Within DFT-r2SCAN, Ti$_2$RuO (space group P2$_1$/m) is found to have a mass per unit volume of 6.95 g/cm³, an energy above the convex hull of competing phases of 75 meV atom⁻¹, a cohesion energy of 6.37 eV/atom and a D(E$_F$) of 0.27 per eV per atom.

Within DFT-r2SCAN, Ca$_6$Ti$_5$VN$_{12}$ (space group Pmm2) is found to have a mass per unit volume of 3.66 g/cm³, an energy above the convex hull of competing phases of 26 meV atom⁻¹, a cohesion energy of 5.67 eV/atom and a D(E$_F$) of 0.07 per eV per atom.

CrP$_2$N$_5$ (space group C2/c) was studied in r2SCAN+rVV10, where its mass per unit volume equals 2.85 g/cm³, its energy above the convex hull of competing phases equals 313 meV atom⁻¹, its cohesion energy equals 4.59 eV/atom and its D(E$_F$) equals 0.08 per eV per atom.

Within DFT-r2SCAN, SrNbWTe$_5$ (space group P$\bar{1}$) is found to have a mass per unit volume of 7.06 g/cm³, an energy above the convex hull of competing phases of 90 meV atom⁻¹, a cohesion energy of 4.11 eV/atom and a D(E$_F$) of 0.29 per eV per atom.

SrTiNb$_2$N$_5$ (space group P2$_1$/c) was studied in DFT-r2SCAN, where its mass per unit volume equals 5.46 g/cm³, its energy above the convex hull of competing phases equals -21 meV atom⁻¹, its cohesion energy equals 6.19 eV/atom and its D(E$_F$) equals 0.29 per eV per atom.

Within r2SCAN+rVV10, PtWSe$_4$ (space group P$\bar{3}$m1) is found to have a mass per unit volume of 7.93 g/cm³, an energy above the convex hull of competing phases of 235 meV atom⁻¹, a cohesion energy of 4.51 eV/atom and a D(E$_F$) of 0.19 per eV per atom.

Within DFT-r2SCAN, Co3Ni (space group Pm-3n) is found to have a mass per unit volume of 9.02 g/cm³, an energy above the convex hull of competing phases of 108 meV atom⁻¹, a cohesion energy of 4.62 eV/atom and a D(E$_F$) of 1.02 per eV per atom.

Pt$_3$CTe (space group Pc) was studied in r2SCAN+rVV10, where its mass per unit volume equals 13.46 g/cm³, its energy above the convex hull of competing phases equals 73 meV atom⁻¹, its cohesion energy equals 5.79 eV/atom and its D(E$_F$) equals 0.75 per eV per atom.

Within DFT-r2SCAN, SrLaCuN$_2$ (space group Pnma) is found to have a mass per unit volume of 5.88 g/cm³, an energy above the convex hull of competing phases of -20 meV atom⁻¹ and a cohesion energy of 4.80 eV/atom.

Li$_2$Ti$_2$VN$_5$ (space group Cc) was studied in DFT-r2SCAN, where its mass per unit volume equals 3.60 g/cm³, its energy above the convex hull of competing phases equals 39 meV atom⁻¹ and its cohesion energy equals 5.45 eV/atom.

Ti$_5$W$_3$In$_2$ (space group P4/nmm) was studied in DFT-r2SCAN, where its mass per unit volume equals 9.84 g/cm³, its energy above the convex hull of competing phases equals 29 meV atom⁻¹, its cohesion energy equals 5.37 eV/atom and its D(E$_F$) equals 0.60 per eV per atom.

Re$_2$BrCl$_7$ (space group P2$_1$/c) was studied in r2SCAN+rVV10, where its mass per unit volume equals 4.66 g/cm³, its energy above the convex hull of competing phases equals 13 meV atom⁻¹ and its cohesion energy equals 3.49 eV/atom.

Within DFT-r2SCAN, Hf$_4$Mo (space group P2$_1$3) (spin-restricted) is found to have a mass per unit volume of 12.85 g/cm³, a cohesion energy of 6.13 eV/atom and a D(E$_F$) of 1.289 per eV per atom.

As measured, Mn2Mo3O8 (P63mc) has a density of 5.75 g/cm³ (pycnometry). Within r2SCAN+U, iseite (Mn$_2$Mo$_3$O$_8$) is found to have a mass per unit volume of 5.82 g/cm³ and an energy above the convex hull of competing phases of 64 meV atom⁻¹.

Within optB86b-vdW, Cu7Ge8Sb5S24 (space group P1) is found to have a mass per unit volume of 3.94 g/cm³ and an energy above the convex hull of competing phases of 51 meV atom⁻¹.

Experiment gives HgCd4S5 (phase not stated) a density of 5.492 g/cm³ (orthorhombic, X-ray density from lattice parameters). HgCd$_4$S$_5$ (space group I$\bar{4}$) was studied in r2SCAN+rVV10, where its mass per unit volume equals 5.35 g/cm³, its energy above the convex hull of competing phases equals 12 meV atom⁻¹ and its cohesion energy equals 2.81 eV/atom.